First-principles data

crystal & case & theory & result \\
\hline
Re4 cluster adsorbed on graphene & lowest in energy among the flat-lying isomers & r²SCAN+rVV10 & shortest intracluster Re–Re distance 2.27 Å; nearest-neighbor distance to a surface C atom 2.23 Å; Bader charge transfer from the cluster to the support (positive when the cluster loses electrons) 1.05 e; total Hirshfeld spin moment of the cluster 0.0 μ_B; cluster adhesion energy referenced to the unrelaxed gas-phase cluster in its supported shape (positive means bound) 1.89 eV \\
Re ad-cluster of 3 atoms on W(110) & lowest in energy among the flat-lying isomers & r²SCAN+rVV10 & shortest intracluster Re–Re distance 2.56 Å; nearest-neighbor distance to a surface W atom 2.42 Å; Bader charge transfer from the cluster to the support (positive when the cluster loses electrons) -1.33 e; total Hirshfeld spin moment of the cluster 0.0 μ_B; cluster adhesion energy referenced to the unrelaxed gas-phase cluster in its supported shape (positive means bound) 16.56 eV \\
6-atom rhenium nucleus on the surface of monolayer WSe$_2$ & most favorable stacked or standing-up configuration & r²SCAN+rVV10 & shortest intracluster Re–Re distance 2.42 Å; nearest-neighbor distance to a surface Se atom 2.49 Å; Bader charge transfer from the cluster to the support (positive when the cluster loses electrons) 0.84 e; total Hirshfeld spin moment of the cluster 1.5 μ_B; cluster adhesion energy referenced to the unrelaxed gas-phase cluster in its supported shape (positive means bound) 3.89 eV \\
supported Re_4 cluster on bare α-Al$_2$O$_3$(0001) & most favorable stacked or standing-up configuration & r²SCAN+rVV10 & shortest intracluster Re–Re distance 2.24 Å; nearest-neighbor distance to a surface O atom 2.08 Å; Bader charge transfer from the cluster to the support (positive when the cluster loses electrons) -0.05 e; total Hirshfeld spin moment of the cluster 0.0 μ_B; cluster adhesion energy referenced to the unrelaxed gas-phase cluster in its supported shape (positive means bound) 6.11 eV \\